Computed values

Formula & System & Functional & Remark & Ga 2p core-level shift (CLS) from the mean Ga binding energy in the pristine film [eV] \\
\hline
Ga$_{2}$O$_{3}$ in the amorphous state & Ga atom (with a share of the trapped electrons; neighbours O at 1.82, 1.90 and 2.01 Å; nearest metal Ga at 2.48 Å; 1.53 Å from the defect) at an O vacancy with one H 2.6 Å away (charge -1; as H on metal; the missing O was bonded to 4 Ga; the metals nearest to the vacant site are Ga at 1.5 Å, Ga at 1.8 Å, Ga at 2.3 Å, Ga at 2.3 Å and Ga at 3.3 Å) & HSE06 ΔSCF on r2SCAN geometries & not checked against measurements; a learned potential made the glass; metals trap two of the electrons; without the cell's charged background, about 0.2 eV higher per unit of positive charge & -0.95 \\